| Crystal | Space group | Case | Method | Orientationally averaged effective hole mass (harmonic average) [m_e] |
|---|---|---|---|---|
| WSTe | Imm2 | 2D slab, 2 layers | r²SCAN+D3(BJ) | 2.680 |